Calculated properties

formula	symmetry	theory	formation energy [eV per atom]	experiment
tetragonal GaFe7	#139	r²SCAN	-0.06	-
Hf2Ga	I4/mcm	r2SCAN+rVV10	-0.48	-
orthorhombic Ga3PSe3	#31	r²SCAN	-0.64	-
orthorhombic HfP2S6	#43	HSE	-0.78	-
tetragonal Co2ScB2	#139	r²SCAN	-0.56	-
monoclinic In2Mg7	#12	r²SCAN	-0.08	-
monoclinic W2AgYO8	#12	r2SCAN+rVV10	-2.51	-
monoclinic Zn3K2O4	#15	HSE	-1.45	-
orthorhombic CdAsP	#24	HSE06+D3	-0.08	-
α-quartz GeO2	P3121	r2SCANh	-1.78	formation enthalpy -540.1 kJ/mol (quartz form, 298 K)
hexagonal Ir3MnEr2	#194	r²SCAN	-0.88	-
orthorhombic InDy3Se2	#71	r2SCAN+rVV10	-1.58	-
Ge38BiSb7I8	R3	HSEsol	-0.09	-
Pd3CuGa	Cmmm	r²SCAN	-0.40	-
orthorhombic TiGdO3	-	r2SCAN+U	-3.55	-
orthorhombic Ra4GeSiS8	#26	r2SCAN+rVV10	-1.78	-
Y11NbF36	P1	r²SCAN	-4.32	-
orthorhombic V7OsSr16O32	#47	r2SCAN+U	-2.94	-
hexagonal OsRe	#187	r²SCAN	-0.09	-
monoclinic Ti4CaSr3O12	#6	r²SCAN	-3.44	-
rhombohedral NbCaN2	#166	r²SCAN	-1.38	-
rhombohedral BiLiS2	#166	r²SCAN	-0.85	-
Mg4Sb2O9	P-1	r²SCAN	-2.37	-
orthorhombic Sc2Ge	#62	r²SCAN	-0.74	-
orthorhombic Ti2BN	#63	r²SCAN	-1.45	-
rhombohedral Pd3Mo	#166	r²SCAN	-0.03	-
KCu4Se2	R-3m	r²SCAN	-0.33	-
tetragonal Ga2Ir4SrGe4	#121	r²SCAN	-0.56	-
monoclinic CrFeY2O6	#14	r2SCAN+rVV10	-3.07	-
Ta3TeI6Br	Cm	HSE06+D3	-0.60	-
AgCuP2S2	P21/m	r²SCAN	-0.22	-
monoclinic Nb8Sn7MnO28	#5	r2SCANh	-2.29	-